* orthorhombic BiCuTeSe [Pnma, no. 62], temperature: 300: Boltzmann equation in PET-MAD, on a structure that the potential relaxed and DFT didn't share of the lattice thermal conductivity that is tunnelling between modes at 300 K by the Boltzmann equation in a learned potential 5.40 %, share of the heat-carrying phonons' scattering that is by four-phonon collisions at 300 K by the Boltzmann equation in a learned potential 12.3 %, free path beyond which half of the heat is carried at 300 K by the Boltzmann equation in a learned potential 44.2 nm, lattice thermal conductivity along a at 300 K by the Boltzmann equation in a learned potential 1.48 W/(m K), lattice thermal conductivity along b at 300 K by the Boltzmann equation in a learned potential 1.96 W/(m K), lattice thermal conductivity along c at 300 K by the Boltzmann equation in a learned potential 0.80 W/(m K)
* trigonal HfW6O14 [P3, no. 143], temperature: 300, grain: 50: Boltzmann equation in PET-MAD, on a structure that the potential relaxed and DFT didn't share of the lattice thermal conductivity that is tunnelling between modes at 300 K by the Boltzmann equation in a learned potential 3.81 %, share of the heat-carrying phonons' scattering that is by four-phonon collisions at 300 K by the Boltzmann equation in a learned potential 2.2 %, free path beyond which half of the heat is carried at 300 K by the Boltzmann equation in a learned potential 213.9 nm, lattice thermal conductivity along a at 300 K by the Boltzmann equation in a learned potential 12.60 W/(m K), lattice thermal conductivity along b at 300 K by the Boltzmann equation in a learned potential 12.60 W/(m K), lattice thermal conductivity along c at 300 K by the Boltzmann equation in a learned potential 15.53 W/(m K)
* monoclinic Cs2BiSc5Te10 [C2/m, no. 12], temperature: 300: Boltzmann equation in PET-MAD, on a structure that the potential relaxed and DFT didn't share of the lattice thermal conductivity that is tunnelling between modes at 300 K by the Boltzmann equation in a learned potential 12.41 %, share of the heat-carrying phonons' scattering that is by four-phonon collisions at 300 K by the Boltzmann equation in a learned potential 9.4 %, free path beyond which half of the heat is carried at 300 K by the Boltzmann equation in a learned potential 21.3 nm, lattice thermal conductivity along a at 300 K by the Boltzmann equation in a learned potential 0.48 W/(m K), lattice thermal conductivity along b at 300 K by the Boltzmann equation in a learned potential 1.56 W/(m K), lattice thermal conductivity along c at 300 K by the Boltzmann equation in a learned potential 0.85 W/(m K)
* rhombohedral Ba3Lu2Sc2O9 [R-3, no. 148], temperature: 300: Boltzmann equation in PET-MAD, on a structure that the potential relaxed and DFT didn't share of the lattice thermal conductivity that is tunnelling between modes at 300 K by the Boltzmann equation in a learned potential 21.39 %, share of the heat-carrying phonons' scattering that is by four-phonon collisions at 300 K by the Boltzmann equation in a learned potential 12.5 %, free path beyond which half of the heat is carried at 300 K by the Boltzmann equation in a learned potential 13.7 nm, lattice thermal conductivity along a at 300 K by the Boltzmann equation in a learned potential 2.01 W/(m K), lattice thermal conductivity along b at 300 K by the Boltzmann equation in a learned potential 2.01 W/(m K), lattice thermal conductivity along c at 300 K by the Boltzmann equation in a learned potential 2.49 W/(m K)
* tetragonal Ag2ZnSnTe4 [I-4, no. 82], temperature: 300: Boltzmann equation in PET-MAD, on a structure that the potential relaxed and DFT didn't share of the lattice thermal conductivity that is tunnelling between modes at 300 K by the Boltzmann equation in a learned potential 4.09 %, share of the heat-carrying phonons' scattering that is by four-phonon collisions at 300 K by the Boltzmann equation in a learned potential 21.4 %, free path beyond which half of the heat is carried at 300 K by the Boltzmann equation in a learned potential 85.5 nm, lattice thermal conductivity along a at 300 K by the Boltzmann equation in a learned potential 1.86 W/(m K), lattice thermal conductivity along b at 300 K by the Boltzmann equation in a learned potential 1.86 W/(m K), lattice thermal conductivity along c at 300 K by the Boltzmann equation in a learned potential 1.91 W/(m K)
* Hf2SiN4 [Fd-3m], temperature: 300: Boltzmann equation in PET-MAD, on a structure that the potential relaxed and DFT didn't share of the lattice thermal conductivity that is tunnelling between modes at 300 K by the Boltzmann equation in a learned potential 2.09 %, share of the heat-carrying phonons' scattering that is by four-phonon collisions at 300 K by the Boltzmann equation in a learned potential 7.0 %, free path beyond which half of the heat is carried at 300 K by the Boltzmann equation in a learned potential 110.8 nm, lattice thermal conductivity along a at 300 K by the Boltzmann equation in a learned potential 24.32 W/(m K), lattice thermal conductivity along b at 300 K by the Boltzmann equation in a learned potential 24.32 W/(m K), lattice thermal conductivity along c at 300 K by the Boltzmann equation in a learned potential 24.32 W/(m K)
* monoclinic CuAuO2 [P2_1/c, no. 14], temperature: 300: Boltzmann equation in PET-MAD, on a structure that the potential relaxed and DFT didn't share of the lattice thermal conductivity that is tunnelling between modes at 300 K by the Boltzmann equation in a learned potential 1.55 %, share of the heat-carrying phonons' scattering that is by four-phonon collisions at 300 K by the Boltzmann equation in a learned potential 17.4 %, free path beyond which half of the heat is carried at 300 K by the Boltzmann equation in a learned potential 17.9 nm, lattice thermal conductivity along a at 300 K by the Boltzmann equation in a learned potential 8.52 W/(m K), lattice thermal conductivity along b at 300 K by the Boltzmann equation in a learned potential 8.68 W/(m K), lattice thermal conductivity along c at 300 K by the Boltzmann equation in a learned potential 11.29 W/(m K)
* orthorhombic ZnGa2GeN4 [Pmn2_1, no. 31], temperature: 300: Boltzmann equation in PET-MAD, on a structure that the potential relaxed and DFT didn't share of the lattice thermal conductivity that is tunnelling between modes at 300 K by the Boltzmann equation in a learned potential 0.25 %, share of the heat-carrying phonons' scattering that is by four-phonon collisions at 300 K by the Boltzmann equation in a learned potential 3.0 %, free path beyond which half of the heat is carried at 300 K by the Boltzmann equation in a learned potential 526.8 nm, lattice thermal conductivity along a at 300 K by the Boltzmann equation in a learned potential 89.19 W/(m K), lattice thermal conductivity along b at 300 K by the Boltzmann equation in a learned potential 95.20 W/(m K), lattice thermal conductivity along c at 300 K by the Boltzmann equation in a learned potential 96.26 W/(m K)